Calculated properties

crystal & case & method & remark & zero-point correction to the adsorption energy before reaction [eV] \\
\hline
amorphous Al2O3 with 7.2 OH per nm² & etch step *Al + *OH + HI(g) → *Al-I + H2O(g) (HI turning OH into H2O), 1.11 nm² cell & r2SCAN+rVV10 & one patch of a glass that a learned potential made; the surface is metastable, as it has a lower form & 0.05 \\